Calculated properties

H-passivated Si(110) (one H per top Si atom) in which 2.4 H/nm² have been swapped for F, removal of one surface atom as SiF(g), in-plane supercell area: 1.25 nm2 by rev-vdW-DF2//r²SCAN+rVV10 (remark: not checked against measurements; an upper bound) => removal energy (at the easiest site found, with any ligands taken from the surface) 5.12 eV